DFT results

| Formula | System | Method | Remark | Initial mean ICOHP of intact Ag–Ag backbonds, surface Ag later bonded to 1 added Cl [eV] | ICOHP_avg,after of retained Ag–Ag back bonds for surface Ag coordinated by 1 added Cl [eV] |
|---|---|---|---|---|---|
| initially unpassivated silver (111) surface with chlorine adsorbed to an areal density of 13.9 atoms/nm² | periodic surface cell, 0.86 nm² in area | r2SCAN+rVV10 | a rebuilt layer, which a real surface needn't reach; from a provisional projection | -0.61 | -0.60 |